Calculated properties

| Formula | Case | Functional | Remark | Net Rh growth per cycle (100 °C) [atoms/nm²] | Net Rh growth per cycle (200 °C) [atoms/nm²] | Net Rh growth per cycle (300 °C) [atoms/nm²] | Net Rh growth per cycle (400 °C) [atoms/nm²] |
|---|---|---|---|---|---|---|---|
| thermal ALD of Rh on Rh(100) using Rh(hfac)(CO)2 followed by Si2H6 | doses: 10 Pa for 2 s then 100 Pa for 10 s, with 5 s purges, hfac: hexafluoroacetylacetonate | a mean-field microkinetic model on RPBE//rev-vdW-DF2 (worse than guessing on published processes) | this model missed its lab check; the model has no sink for the precursor's carbon, so any that stays limits growth; no growth of Rh, with solid RhSi favoured; that may be false, as this functional puts deposition too far uphill | 0.00 | 0.00 | 0.00 | 0.00 |